Simulation summary

crystal, space group, system, functional, lowest optical phonon frequency at Γ (imaginary shown as negative) [cm-1]
orthorhombic GeH3Cl, Cmc21, at 4 GPa, r2SCAN+D3(BJ), 62.49
LiAgAl2Se4, I-42m, -, BLYP, 57.79